| formula | symmetry | case | method | remark | E_vac − E_CBM [eV] | measured |
|---|---|---|---|---|---|---|
| GaSe | P-6m2 | atomically thin sheet, 3-layer | PBE+D3(BJ) | - | 4.04 | GaSe (phase not stated): electron affinity = 3.35 eV |
| C2SiSn(11-20) | P63mc | slab thickness = 8.4 Å | DFT-HSE06 | - | 4.06 | - |
| Janus SSeSn | - | atomically thin sheet, 5-layer | PBE+D3(BJ) | doubtful | 5.02 | - |
| InRbTe2 | - | thin (101)-oriented layer, t ≈ 8 Å, outermost Rb atoms replaced with Cs | rVV10 | - | 3.21 | - |
| HfSnO4 | Cmmm | (010) surface, 13.6 Å film | DFT-PBE | - | 5.87 | - |
| Br2CuLi | P-4m2 | atomically thin sheet, 4-layer | PBE+D3(BJ) | - | 3.47 | - |
| Al2GaP3(100) | I-4m2 | slab thickness = 7.7 Å | DFT-PBE | - | 4.26 | - |
| BaTeS2 | P-421m | (100) surface, 7.2 Å film | DFT-PBEsol | - | 4.19 | - |